Simulation summary

An S atom (in Cl2S, which has no bond to the surface; bonded to 2 Cl) of reacted SOCl2 (split into Cl2S (with no bond to the surface) and O (on Si)) on Si(100)-(2×1):H,OH with one of each on every dimer and all OH along the same edge of the row (0.85 nm⁻² coverage) was studied in r2SCAN on r2SCAN+rVV10 geometries (remark: the surface is metastable, as it has a lower form; other products may be lower; less sure, as electrons probably drifted into a level that the hole pulls down; a charge-transfer final state, so the main line may lie higher), where its Bader charge of S (with the core hole, counting its charge) equals 0.33 e and its adsorbate's gain of Bader electrons with the core hole (which overstates the charge transfer) equals 0.60.

Within r²SCAN, Va(Zn)-Al(Zn) in cubic SZn (charge -1, atom: S with 1 Al at 2.21 Å and 2 Zn at 2.31 Å, 2.2 Å from the defect) is found to have a Bader charge of S (ground state) of -1.16 e and a change in the Bader charge of S (from the perfect crystal) of -0.22 e.

Within r2SCAN on r2SCAN+rVV10 geometries, an S atom (bonded to 2 C, and to Hf of the surface) of intact adsorbed thiophene on clean monoclinic HfO2(-111) surface (0.76 nm⁻² coverage) is found to have a Bader charge of S (ground state) of 0.15 e, a Bader charge of S (with the core hole, counting its charge) of -0.02 e and an adsorbate's gain of Bader electrons with the core hole (which overstates the charge transfer) of 0.16.

H(i)-Va(Mo) in molybdenite (MoS2) [P63/mmc] (2H polytype, at the measured lattice, charge -3, atom: S with 1 H at 1.36 Å and 2 Mo at 2.43 Å, 1.4 Å from the defect) was studied in r²SCAN, where its Bader charge of S (ground state) equals -0.23 e and its change in the Bader charge of S (from the perfect crystal) equals 0.39 e.

Within r2SCAN+rVV10, hexagonal S2W [P63/mmc] (2H) is found to have a Bader charge of S (on the site beside 3 W) of -0.71 e and a Bader charge of W (on the site beside 6 S) of 1.42 e.